Within the learned potential PET-OMATPES (at r2SCAN's structures), tetragonal Y₂MgNi₂ (P4/mbm) is found to have a MLIP formation energy of -0.330 eV/atom, a ML-potential energy above hull E_hull (own composition excluded from the hull) of -1 meV/atom and a machine-learned force field (MLFF) pressure in the DFT-optimised unit cell of 0.0 GPa.